First-principles data

non-crystalline Ga-Zn oxide of metal composition Ga:Zn = 1:2, 84 O atoms, quenched structure 3, no defects | r2SCAN meta-GGA (remark: such values missed their lab check; a learned potential made the glass) | mean absolute C_Q(¹⁷O) (all sites): 3.67 MHz | site-averaged magnitude of the ¹⁷O NMR quadrupolar coupling C_Q (37 sites with 3 metal atoms in the first coordination shell): 4.86 MHz | site-averaged magnitude of the ¹⁷O NMR quadrupolar coupling C_Q (47 sites with 4 metal atoms in the first coordination shell): 2.74 MHz
amorphous In-Ga-Zn oxide (In:Ga:Zn = 3:2:1), defect-free | r2SCAN meta-GGA (remark: such values missed their lab check; a learned potential made the glass) | site- and sample-averaged magnitude of the quadrupolar coupling C_Q for ¹⁷O (8 quenched samples): 3.73 MHz | mean ¹⁷O QCC magnitude (C_Q, lowest of 8 quenched configurations): 3.61 MHz | site-averaged absolute NQCC (C_Q) of O-17, maximum among 8 quenched structures: 3.93 MHz | sample-to-sample 1σ of the mean ¹⁷O quadrupolar coupling strength C_Q, 8 quenched samples: 0.10 MHz | mean size of the quadrupole coupling C_Q of ⁶⁷Zn, mean over 8 quenched samples: 20.8 MHz | minimum mean magnitude of the ⁶⁷Zn nuclear quadrupole coupling constant C_Q over 8 quenched samples: 20.1 MHz
amorphous phase of In-Ga-Zn-O with 1:3:2 cation stoichiometry, in the absence of defects | HSE06 on r²SCAN geometries (remark: such values missed their lab check; a learned potential made the glass) | site- and sample-averaged magnitude of the quadrupolar coupling C_Q for ¹⁷O (8 quenched samples): 4.35 MHz | mean ¹⁷O QCC magnitude (C_Q, lowest of 8 quenched configurations): 4.05 MHz | site-averaged absolute NQCC (C_Q) of O-17, maximum among 8 quenched structures: 4.60 MHz | sample-to-sample 1σ of the mean ¹⁷O quadrupolar coupling strength C_Q, 8 quenched samples: 0.16 MHz | mean size of the quadrupole coupling C_Q of ⁶⁷Zn, mean over 8 quenched samples: 22.3 MHz | minimum mean magnitude of the ⁶⁷Zn nuclear quadrupole coupling constant C_Q over 8 quenched samples: 20.6 MHz
non-crystalline In-Zn oxide of metal composition In:Zn = 1:3, in the absence of defects | LAK on r²SCAN geometries (remark: such values missed their lab check; a learned potential made the glass) | site- and sample-averaged magnitude of the quadrupolar coupling C_Q for ¹⁷O (7 quenched samples): 2.31 MHz | mean ¹⁷O QCC magnitude (C_Q, lowest of 7 quenched configurations): 2.21 MHz | site-averaged absolute NQCC (C_Q) of O-17, maximum among 7 quenched structures: 2.44 MHz | sample-to-sample 1σ of the mean ¹⁷O quadrupolar coupling strength C_Q, 7 quenched samples: 0.10 MHz | mean size of the quadrupole coupling C_Q of ⁶⁷Zn, mean over 7 quenched samples: 20.9 MHz | minimum mean magnitude of the ⁶⁷Zn nuclear quadrupole coupling constant C_Q over 7 quenched samples: 19.3 MHz
amorphous phase of In-Ga-Zn-O with 3:1:1 cation stoichiometry, 98 O atoms, quenched structure 8, no defects | HSE06 on r²SCAN geometries (remark: such values missed their lab check; a learned potential made the glass) | mean absolute C_Q(¹⁷O) (all sites): 3.74 MHz | site-averaged magnitude of the ¹⁷O NMR quadrupolar coupling C_Q (42 sites with 3 metal atoms in the first coordination shell): 4.97 MHz | site-averaged magnitude of the ¹⁷O NMR quadrupolar coupling C_Q (53 sites with 4 metal atoms in the first coordination shell): 2.79 MHz
non-crystalline In-Zn oxide of metal composition In:Zn = 2:1, 96 O atoms, quenched structure 5, no defects | HSE06 on r²SCAN geometries (remark: such values missed their lab check; a learned potential made the glass) | mean absolute C_Q(¹⁷O) (all sites): 2.90 MHz | site-averaged magnitude of the ¹⁷O NMR quadrupolar coupling C_Q (19 sites with 3 metal atoms in the first coordination shell): 4.71 MHz | site-averaged magnitude of the ¹⁷O NMR quadrupolar coupling C_Q (74 sites with 4 metal atoms in the first coordination shell): 2.45 MHz | site-averaged magnitude of the ¹⁷O NMR quadrupolar coupling C_Q (3 sites with 5 metal atoms in the first coordination shell): 2.63 MHz